At the DFT (r2SCAN) level, CaZnGe in #129 shows a lowest zone-center optical phonon frequency (negative if imaginary) of 81.81 1/cm.
According to DFT (r2SCAN), La4Hf in #166 (at a pressure of 2 GPa) has a lowest zone-center optical phonon frequency (negative if imaginary) of 15.79 1/cm.
At the DFT (r2SCAN) level, InGa2PAs2 in #156 shows a lowest zone-center optical phonon frequency (negative if imaginary) of 47.43 1/cm, an orientation-averaged phonon thermal conductivity at 300 K of 18.97 W/m·K, a basal-plane (⊥ c) lattice thermal conductivity at T = 300 K of 20.65 W/m·K, a lattice thermal conductivity κ_L along c at 300 K of 15.59 W/m·K and a mean κ_lat of the monoisotopic crystal at T = 300 K of 19.18 W/m·K.
According to DFT-PBEsol, Cu2GeTe3 in #44 has a lowest zone-center optical phonon frequency (negative if imaginary) of 46.15 1/cm.
According to DFT-PBEsol, CrMo2Pd6Zn3 in #65 (remark: not the ground state) has a lowest zone-center optical phonon frequency (negative if imaginary) of 96.03 1/cm.
At the DFT (r2SCAN) level, LaCu2BiO2Se2 in #99 (+1.5% biaxial strain parallel to (100), zero out-of-plane strain) shows a lowest zone-center optical phonon frequency (negative if imaginary) of 26.17 1/cm.
At the DFT-PBEsol level, vacancy-ordered double perovskite Cs2HfBr6 in Fm-3m (started as Fm-3m) shows a lowest zone-center optical phonon frequency (negative if imaginary) of 29.18 1/cm, an average ε_∞ of 3.526, a static refractive index n(0) averaged over directions of 1.878 and a birefringence (n_e − n_o) of 0.000.
At the SevenNet-0 (machine-learned potential) level, CdAgBi in #186 (keeping the SrAgBi lattice) shows a lowest zone-center optical phonon frequency (negative if imaginary) of 15.07 1/cm.